IrSF (P3m1) by rVV10 → softest optical mode frequency at q = 0 (negative if unstable) 221.8 cm⁻¹
HfTiSi4 (Pmma) by N12 → density of states within about 0.4 eV of the Fermi energy 0.293 states/eV per atom
VCo2Ni(0001) surface (R-3m), slab thickness = 17.9 Å by DFT-PBEsol (remark: doubtful) → E_vac − EF 5.23 eV
CaY2Cu2Al7 (C2/m), neutral C interstitial, 36-atom cell, from the pure elements by SG4 (remark: doubtful: it includes the strain energy of another functional's geometry) → E_f 1.60 eV